First-principles data

amorphous oxide of In and Zn in the atomic ratio 1:3, 54 Zn atoms, defect-free quenched configuration #6 | HSE06 on r2SCAN geometries (remark: such values missed their lab check; a learned potential made the glass) | overall mean magnitude of the ⁶⁷Zn NMR quadrupolar coupling C_Q: 22.0 MHz | site-averaged magnitude of the ⁶⁷Zn NMR quadrupolar coupling C_Q (49 sites with 4 O in the first coordination shell): 20.6 MHz | site-averaged magnitude of the ⁶⁷Zn NMR quadrupolar coupling C_Q (3 sites with 5 O in the first coordination shell): 22.1 MHz
amorphous mixed oxide of indium, gallium and zinc in the atomic proportions 4:1:1, 12 Zn atoms, defect-free quenched configuration #6 | HSE06 on r2SCAN geometries (remark: such values missed their lab check; a learned potential made the glass) | overall mean magnitude of the ⁶⁷Zn NMR quadrupolar coupling C_Q: 20.7 MHz | site-averaged magnitude of the ⁶⁷Zn NMR quadrupolar coupling C_Q (9 sites with 4 O in the first coordination shell): 21.6 MHz | site-averaged magnitude of the ⁶⁷Zn NMR quadrupolar coupling C_Q (3 sites with 5 O in the first coordination shell): 18.0 MHz